DFT results

At the PBEsol level, Mg4PtCu3 intermetallic (space group P4/mmm) shows an elastic modulus C33 of 112.3 GPa, an elastic modulus C44 of 74.19 GPa, a Voigt-Reuss-Hill Poisson ratio ν_VRH of 0.299, a longitudinal acoustic velocity (polycrystalline average) of 4.654 km/s, a speed of sound (shear waves, polycrystal) of 2.492 km/s and a Debye temperature (elastic) of 334.9 K.
According to r²SCAN, CrRu8 (space group I4/mmm) has an elastic modulus C33 of 473.9 GPa, an elastic modulus C44 of 238.3 GPa, a Voigt-Reuss-Hill Poisson ratio ν_VRH of 0.273, a longitudinal acoustic velocity (polycrystalline average) of 6.846 km/s, a speed of sound (shear waves, polycrystal) of 3.826 km/s and a Debye temperature (elastic) of 534.4 K.
According to r²SCAN, ZrPd2Sb (zirconium palladium antimonide) (space group P63/mmc) (on the lattice of ZrNi2Sb) has an elastic modulus C33 of 383.4 GPa, an elastic modulus C44 of 85.56 GPa, a Voigt-Reuss-Hill Poisson ratio ν_VRH of 0.385, a longitudinal acoustic velocity (polycrystalline average) of 6.112 km/s, a speed of sound (shear waves, polycrystal) of 2.640 km/s and a Debye temperature (elastic) of 353.8 K.
At the r²SCAN level, As1 B3 Ga1 N3 (space group P3m1) shows an elastic modulus C33 of 615.6 GPa, an elastic modulus C44 of 128.6 GPa, a Voigt-Reuss-Hill Poisson ratio ν_VRH of 0.291, a HV (empirical estimate) of 16.06 GPa, a longitudinal acoustic velocity (polycrystalline average) of 8.546 km/s and a speed of sound (shear waves, polycrystal) of 4.641 km/s.
At the LDA level, SrLiAs (strontium lithium arsenide) (space group P63/mmc) shows an elastic modulus C33 of 69.06 GPa, an elastic modulus C44 of 40.20 GPa, a Voigt-Reuss-Hill Poisson ratio ν_VRH of 0.181, a longitudinal acoustic velocity (polycrystalline average) of 4.831 km/s, a speed of sound (shear waves, polycrystal) of 3.016 km/s and a Debye temperature (elastic) of 351.4 K.
At the PBEsol level, MnRu5Si4 (manganese ruthenium silicide) (space group P4/mmm) (remark: not the ground state) shows an elastic modulus C33 of 456.3 GPa, an elastic modulus C44 of 87.71 GPa, a maximum site-projected spin moment of 3.248 μ_B, a Voigt-Reuss-Hill Poisson ratio ν_VRH of 0.308, a longitudinal acoustic velocity (polycrystalline average) of 6.835 km/s and a speed of sound (shear waves, polycrystal) of 3.599 km/s.
At the HSE06 level, Hf1 N2 O1 Zr1 (space group I4mm) shows an elastic modulus C33 of 292.7 GPa, an elastic modulus C44 of 21.45 GPa, a Voigt-Reuss-Hill Poisson ratio ν_VRH of 0.374, a longitudinal acoustic velocity (polycrystalline average) of 6.183 km/s, a speed of sound (shear waves, polycrystal) of 2.771 km/s and a Debye temperature (elastic) of 359.5 K.
According to rev-vdW-DF2, GaS (gallium(II) sulfide) (space group P-3m1) has an elastic modulus C33 of 31.95 GPa, an elastic modulus C44 of 10.72 GPa and a Voigt-Reuss-Hill Poisson ratio ν_VRH of 0.238.
According to r²SCAN, TaNbInB (space group P-3m1) has an elastic modulus C33 of 272.2 GPa, an elastic modulus C44 of 114.2 GPa, a Voigt-Reuss-Hill Poisson ratio ν_VRH of 0.246, a longitudinal acoustic velocity (polycrystalline average) of 5.364 km/s, a speed of sound (shear waves, polycrystal) of 3.114 km/s and a Debye temperature (elastic) of 405.2 K.
According to r²SCAN, SrCoSb (strontium cobalt antimonide) (space group P63/mmc) (remark: doubtful: the run may have ended in a false, metastable or unconverged electronic or spin state) has an elastic modulus C33 of 77.84 GPa and an elastic modulus C44 of 28.30 GPa.
At the PBEsol level, Hf5Pt4Au (space group P4/mmm) shows an elastic modulus C33 of 195.1 GPa, an elastic modulus C44 of 48.87 GPa and a Voigt-Reuss-Hill Poisson ratio ν_VRH of 0.430.
According to PBEsol, KLaTe4 (potassium lanthanum telluride) (space group P4/nbm) has an elastic modulus C33 of 32.25 GPa, an elastic modulus C44 of 11.15 GPa, a Voigt-Reuss-Hill Poisson ratio ν_VRH of 0.256, a longitudinal acoustic velocity (polycrystalline average) of 2.930 km/s, a speed of sound (shear waves, polycrystal) of 1.678 km/s and a Debye temperature (elastic) of 169.8 K.
According to r²SCAN, Pt2Ni3Sn4 intermetallic (space group P3m1) has an elastic modulus C33 of 261.8 GPa, an elastic modulus C44 of 59.51 GPa, a Voigt-Reuss-Hill Poisson ratio ν_VRH of 0.322, a longitudinal acoustic velocity (polycrystalline average) of 4.428 km/s, a speed of sound (shear waves, polycrystal) of 2.272 km/s and a Debye temperature (elastic) of 292.1 K.
At the PBEsol level, VWMn4 intermetallic (space group P-3m1) (on the lattice of NbWMn4) shows an elastic modulus C33 of 375.6 GPa, an elastic modulus C44 of 81.92 GPa, a Voigt-Reuss-Hill Poisson ratio ν_VRH of 0.328, a longitudinal acoustic velocity (polycrystalline average) of 5.916 km/s, a speed of sound (shear waves, polycrystal) of 2.991 km/s and a Debye temperature (elastic) of 431.9 K.
At the rev-vdW-DF2 level, MoO2 (molybdenum dioxide) (space group R3m) shows an elastic modulus C33 of 53.85 GPa, an elastic modulus C44 of 11.08 GPa and a Voigt-Reuss-Hill Poisson ratio ν_VRH of 0.269.
At the optB88-vdW level, Sr2PtCoSi2 (strontium platinum cobalt silicide) (space group P-4m2) (remark: doubtful: it relaxed to a cell whose proportions differ from the given one's by over 8%) shows an elastic modulus C33 of 28.82 GPa, an elastic modulus C44 of 31.82 GPa, a Voigt-Reuss-Hill Poisson ratio ν_VRH of 0.183, a longitudinal acoustic velocity (polycrystalline average) of 3.495 km/s, a speed of sound (shear waves, polycrystal) of 2.178 km/s and a Debye temperature (elastic) of 252.4 K.
According to HSE06, SrAl2S4 (space group I422) has an elastic modulus C33 of 126.3 GPa, an elastic modulus C44 of 23.83 GPa, a Voigt-Reuss-Hill Poisson ratio ν_VRH of 0.240, a longitudinal acoustic velocity (polycrystalline average) of 5.039 km/s, a speed of sound (shear waves, polycrystal) of 2.945 km/s and a Debye temperature (elastic) of 338.8 K.
At the PBEsol level, Bi3 Br1 O4 (space group P4/mmm) shows an elastic modulus C33 of 74.70 GPa, an elastic modulus C44 of 24.14 GPa, a Voigt-Reuss-Hill Poisson ratio ν_VRH of 0.279, a longitudinal acoustic velocity (polycrystalline average) of 3.558 km/s, a speed of sound (shear waves, polycrystal) of 1.969 km/s and a Debye temperature (elastic) of 250.2 K.
According to HSE06, Pt5AlGe (platinum aluminum germanide) (space group P4/mmm) (on the lattice of Pt5InGe) has an elastic modulus C33 of 241.9 GPa, an elastic modulus C44 of 77.82 GPa, a Voigt-Reuss-Hill Poisson ratio ν_VRH of 0.321, a longitudinal acoustic velocity (polycrystalline average) of 4.085 km/s, a speed of sound (shear waves, polycrystal) of 2.098 km/s and a Debye temperature (elastic) of 276.2 K.
According to rVV10, TaNbS4 (space group R3m) has an elastic modulus C33 of 55.81 GPa, an elastic modulus C44 of 13.09 GPa and a Voigt-Reuss-Hill Poisson ratio ν_VRH of 0.250.
At the PBEsol level, Y4Zn2Al intermetallic (space group R-3m) shows an elastic modulus C33 of 98.80 GPa, an elastic modulus C44 of 25.10 GPa, a Voigt-Reuss-Hill Poisson ratio ν_VRH of 0.295, a longitudinal acoustic velocity (polycrystalline average) of 4.100 km/s, a speed of sound (shear waves, polycrystal) of 2.209 km/s and a Debye temperature (elastic) of 254.2 K.
According to PBEsol, Y4AuZn (space group P4/mmm) has an elastic modulus C33 of 73.07 GPa, an elastic modulus C44 of 35.63 GPa, a Voigt-Reuss-Hill Poisson ratio ν_VRH of 0.292, a longitudinal acoustic velocity (polycrystalline average) of 3.689 km/s, a speed of sound (shear waves, polycrystal) of 1.999 km/s and a Debye temperature (elastic) of 225.9 K.
According to HSE06, InGaB2N4 (space group I-42m) has an elastic modulus C33 of 476.4 GPa, an elastic modulus C44 of 165.2 GPa, a Voigt-Reuss-Hill Poisson ratio ν_VRH of 0.252, a HV (empirical estimate) of 22.49 GPa, a longitudinal acoustic velocity (polycrystalline average) of 8.668 km/s and a speed of sound (shear waves, polycrystal) of 4.994 km/s.
At the HSE06 level, ordered ScP0.5Sb0.5 (space group P63/mmc) shows an elastic modulus C33 of 153.4 GPa, an elastic modulus C44 of 74.78 GPa, a Voigt-Reuss-Hill Poisson ratio ν_VRH of 0.244, a longitudinal acoustic velocity (polycrystalline average) of 5.825 km/s, a speed of sound (shear waves, polycrystal) of 3.388 km/s and a Debye temperature (elastic) of 400.2 K.
According to PBEsol, C2 Pb1 Sc4 Zn1 (space group P-6m2) has an elastic modulus C33 of 125.1 GPa, an elastic modulus C44 of 26.33 GPa, a Voigt-Reuss-Hill Poisson ratio ν_VRH of 0.291, a longitudinal acoustic velocity (polycrystalline average) of 5.015 km/s, a speed of sound (shear waves, polycrystal) of 2.723 km/s and a Debye temperature (elastic) of 348.1 K.
At the PBEsol level, WCu2Zn (space group P4/mmm) shows an elastic modulus C33 of 215.1 GPa, an elastic modulus C44 of 127.5 GPa, a Voigt-Reuss-Hill Poisson ratio ν_VRH of 0.318, a longitudinal acoustic velocity (polycrystalline average) of 4.900 km/s, a speed of sound (shear waves, polycrystal) of 2.534 km/s and a Debye temperature (elastic) of 360.4 K.
At the r²SCAN level, Sc4ZrN5 (scandium zirconium nitride) (space group I4/m) (on the lattice of Y4ZrN5) shows an elastic modulus C33 of 141.5 GPa, an elastic modulus C44 of 144.9 GPa, a Voigt-Reuss-Hill Poisson ratio ν_VRH of 0.113, a longitudinal acoustic velocity (polycrystalline average) of 6.992 km/s, a speed of sound (shear waves, polycrystal) of 4.617 km/s and a Debye temperature (elastic) of 624.3 K.
At the PBEsol level, TaW6Cu intermetallic (space group P4/mmm) shows an elastic modulus C33 of 377.6 GPa, an elastic modulus C44 of 113.0 GPa, a Voigt-Reuss-Hill Poisson ratio ν_VRH of 0.340, a longitudinal acoustic velocity (polycrystalline average) of 4.820 km/s, a speed of sound (shear waves, polycrystal) of 2.374 km/s and a Debye temperature (elastic) of 318.1 K.
At the HSE06 level, Fe3Al3Si (iron aluminum silicide) (space group R-3m) shows an elastic modulus C33 of 339.7 GPa, an elastic modulus C44 of 129.6 GPa, a Voigt-Reuss-Hill Poisson ratio ν_VRH of 0.220, a longitudinal acoustic velocity (polycrystalline average) of 8.193 km/s, a speed of sound (shear waves, polycrystal) of 4.906 km/s and a Debye temperature (elastic) of 702.2 K.
At the PBEsol level, As1 B1 Ga2 P2 (space group I-4m2) (on the lattice of Al2BP2As) shows an elastic modulus C33 of 173.5 GPa, an elastic modulus C44 of 69.28 GPa, a Voigt-Reuss-Hill Poisson ratio ν_VRH of 0.231, a longitudinal acoustic velocity (polycrystalline average) of 6.245 km/s, a speed of sound (shear waves, polycrystal) of 3.694 km/s and a Debye temperature (elastic) of 465.3 K.
According to r²SCAN, ordered Mg0.5Zn0.5S0.25Te0.75 (space group R3m) has an elastic modulus C33 of 89.56 GPa, an elastic modulus C44 of 15.58 GPa, a Voigt-Reuss-Hill Poisson ratio ν_VRH of 0.330, a longitudinal acoustic velocity (polycrystalline average) of 3.986 km/s, a speed of sound (shear waves, polycrystal) of 2.009 km/s and a Debye temperature (elastic) of 219.4 K.
According to r²SCAN, ordered ScSe0.2S0.8 (space group R-3m) has an elastic modulus C33 of 152.7 GPa, an elastic modulus C44 of 81.17 GPa, a Voigt-Reuss-Hill Poisson ratio ν_VRH of 0.263, a longitudinal acoustic velocity (polycrystalline average) of 6.731 km/s, a speed of sound (shear waves, polycrystal) of 3.818 km/s and a Debye temperature (elastic) of 480.5 K.